Simulation summary

* pristine (0001) facet of α-phase Al2O3, surface Al atom (bonded to 6 O; 0.6 Å below the adsorbate-free surface's top heavy atom) beside intact adsorbed AlEt3, coverage 0.73 per nm²: PBEsol ΔSCF on r2SCAN+rVV10 geometries (remark: its lab check passed, but had no case like this; at best metastable, as a reacted form is lower) core-level Al 2p3/2 binding-energy shift (relative to the substrate's own line) 0.03 eV